First-principles data

At the r2SCAN+rVV10 level, a shorted capacitor of polar (Pca21) Hf0.5Zr0.5O2 (001) between O-ended RuO2(100) electrodes (8 cation planes thick, ordered alloy, rutile RuO2 strained to fit the film, abrupt single-domain model, polarization counted from cubic fluorite, with 1/2 O added for each outermost cation at its top interface, polarized away from the top interface, at the interface that the polarization points toward) (remark: not checked against measurements; the film became distorted at an interface; the film reconstructed here) shows an areal density of contacts from the film's Zr to the electrode's Ru of 7.6 per nm², a shortest length of contacts from the film's Zr to the electrode's Ru of 2.97 Å and a mean length of contacts from the film's Zr to the electrode's Ru of 3.25 Å.